formula; case; functional; remark; result
amorphous ZrO2 on amorphous Al2O3; "Zr atom (bonded to 1 H at 1.97 Å and 6 O at 2.04 to 2.25 Å; bonded to the added H; 2.9 Å into the amorphous ZrO2 from the interface) at interstitial H (charge -1; 2.0 Å into the amorphous ZrO2 from the interface) in a stack"; r2SCAN ΔSCF on HSE06 geometries; "atoms' shifts narrowly missed their lab check; one small model of the interface"; XPS binding-energy shift of Zr 3d from the same atom's defect-free value -0.25 eV
(100)-oriented orthorhombic Hf0.5Zr0.5O2 on amorphous SiO2; "Zr atom (bonded to 6 O at 1.97 to 2.23 Å; 2.4 Å from the defect's centre; 3.8 Å into the orthorhombic Hf0.5Zr0.5O2 from the interface) at an O vacancy (charge +2; 5.9 Å into the orthorhombic Hf0.5Zr0.5O2 from the interface) in a stack"; PBEsol ΔSCF on HSE06 geometries; "atoms' shifts narrowly missed their lab check; one small model of the interface; the alloy is an ordered stand-in"; "Zr 3d CLS referenced to the mean line inside the orthorhombic Hf0.5Zr0.5O2 without the defect 0.23 eV; initial-state part of the Zr 3d shift relative to the mean line inside the orthorhombic Hf0.5Zr0.5O2 without the defect 0.20 eV; final-state part of the Zr 3d CLS vs. the mean line in the interior of defect-free o-Hf0.5Zr0.5O2 0.03 eV"